Crystal, System, Method, Remark, Result
N2H4(ads) → 2 NH2(ads) on Mo(110) with 7.1 preadsorbed F atoms per nm², lateral cell area: 1.12 nm², harmonic transition-state theory on RPBE//rev-vdW-DF2, "the layer rearranges into a higher form than its reference, and a lower one may exist", "log10 k_fwd (s⁻¹) at 200 °C 9.7; log10 k_fwd (s⁻¹) at 300 °C 10.4; log10 k_fwd (s⁻¹) at 400 °C 10.9; log10 kb (s⁻¹ per site, unit coverages) at 300 °C -7.0"
the reaction Ni(cyclo[C(CHCH3)CHCHCHCH])(EtCp)* → Ni(EtCp)* + cyclo[C(CHCH3)CHCHCHCH]* on Al/Ni-terminated NiAl(110), -, harmonic transition-state theory on r2SCAN+rVV10//rev-vdW-DF2, "the same calculation in rev-vdW-DF2 missed its lab check on barriers; no saddle, as the path falls straight to the products", "log10 k_fwd (s⁻¹) at 200 °C 10.3; log10 k_fwd (s⁻¹) at 300 °C 10.8; log10 k_fwd (s⁻¹) at 400 °C 11.2; log10 kb (s⁻¹ per site, unit coverages) at 300 °C 0.3"
elementary step CH3C(CH3)OH* + * → CH3C(CH2)OH* + H* on Ir(111), -, harmonic transition-state theory on r2SCAN+rVV10//rev-vdW-DF2, the same calculation in rev-vdW-DF2 missed its lab check on barriers, "log10 k_fwd (s⁻¹) at 200 °C 9.2; log10 k_fwd (s⁻¹) at 300 °C 9.8; log10 k_fwd (s⁻¹) at 400 °C 10.2; log10 kb (s⁻¹ per site, unit coverages) at 300 °C 5.8"
reaction Ru(PhEt)(chd)* → Ru(cyclo[C(CHCH3)CHCHCHCHCH])(chd)* + H* on Ru(0001) precovered with 10.1 H per nm², "1.59 nm² cell, PhEt: ethylbenzene, chd: 1,3-cyclohexadiene", harmonic transition-state theory on rev-vdW-DF2, "this method missed its lab check on clean surfaces' barriers; the search may have missed a lower arrangement of the layer; may be too fast, as any rise to the separated fragments isn't counted", log10 k_fwd (s⁻¹) at 200 °C 10.7; log10 k_fwd (s⁻¹) at 300 °C 11.1; log10 k_fwd (s⁻¹) at 400 °C 11.4
the reaction Rh(cod)(Cp)* + O* → Rh(cyclo[CCH2CH2CHCHCH2CH2CH])(Cp)* + OH* on Rh(211), "cod: 1,5-cyclooctadiene", harmonic transition-state theory on RPBE//rev-vdW-DF2, -, "base-10 logarithm of the per-site forward rate constant in s⁻¹ at 200 °C and unit coverages 4.6; base-10 logarithm of the per-site forward rate constant in s⁻¹ at 300 °C and unit coverages 6.0; base-10 logarithm of the per-site forward rate constant in s⁻¹ at 400 °C and unit coverages 6.9; log10 kb (s⁻¹ per site, unit coverages) at 300 °C -11.5"
elementary step CF3C(O)O* + * → CF2C(O)O* + F* on Cu(111), -, harmonic transition-state theory on rev-vdW-DF2, this method missed its lab check on barriers, "log10 k_fwd (s⁻¹) at 200 °C -0.6; log10 k_fwd (s⁻¹) at 300 °C 1.8; log10 k_fwd (s⁻¹) at 400 °C 3.5; log10 kb (s⁻¹ per site, unit coverages) at 300 °C 8.2"
step Ti(CH3)Br3* + H* → TiBr3* + CH4* on Al3Ti(110) with Al termination, -, harmonic transition-state theory on rev-vdW-DF2, this method missed its lab check on barriers, base-10 logarithm of the per-site forward rate constant in s⁻¹ at 200 °C and unit coverages 3.3; base-10 logarithm of the per-site forward rate constant in s⁻¹ at 300 °C and unit coverages 5.1; base-10 logarithm of the per-site forward rate constant in s⁻¹ at 400 °C and unit coverages 6.4
the reaction OH* → H* + O* on Si-terminated CoSi2(111), -, harmonic transition-state theory on r2SCAN+rVV10//rev-vdW-DF2, the same calculation in rev-vdW-DF2 missed its lab check on barriers, "log10 k_fwd (s⁻¹) at 200 °C 2.5; log10 k_fwd (s⁻¹) at 300 °C 4.2; log10 k_fwd (s⁻¹) at 400 °C 5.3; log10 kb (s⁻¹ per site, unit coverages) at 300 °C 6.1"
reaction COH* → OH* + C* on N-terminated ε-TaN(10-11), -, harmonic transition-state theory on RPBE//rev-vdW-DF2, -, "log10 k_fwd (s⁻¹) at 200 °C 5.0; log10 k_fwd (s⁻¹) at 300 °C 6.4; log10 k_fwd (s⁻¹) at 400 °C 7.4; log10 kb (s⁻¹ per site, unit coverages) at 300 °C -3.3"
decomposition of adsorbed Rh(C2H5)Cl2 to adsorbed RhCl2 and adsorbed C2H5 on Al/Rh-terminated RhAl(110), -, harmonic transition-state theory on r2SCAN+rVV10//rev-vdW-DF2, the same calculation in rev-vdW-DF2 missed its lab check on barriers, "log10 k_fwd (s⁻¹) at 200 °C 4.9; log10 k_fwd (s⁻¹) at 300 °C 6.2; log10 k_fwd (s⁻¹) at 400 °C 7.2; log10 kb (s⁻¹ per site, unit coverages) at 300 °C 5.2"
reaction HI* + O* → OH* + I* on Al-terminated θ-CuAl2(001), -, harmonic transition-state theory on RPBE//rev-vdW-DF2, -, base-10 logarithm of the per-site forward rate constant in s⁻¹ at 200 °C and unit coverages 10.8; base-10 logarithm of the per-site forward rate constant in s⁻¹ at 300 °C and unit coverages 11.0; base-10 logarithm of the per-site forward rate constant in s⁻¹ at 400 °C and unit coverages 11.1
reaction CH* → C* + H* on Si-terminated C49-TiSi2(021) (axes a < c < b), -, harmonic transition-state theory on RPBE//rev-vdW-DF2, -, "log10 k_fwd (s⁻¹) at 200 °C -2.3; log10 k_fwd (s⁻¹) at 300 °C 0.4; log10 k_fwd (s⁻¹) at 400 °C 2.3; log10 kb (s⁻¹ per site, unit coverages) at 300 °C 2.3"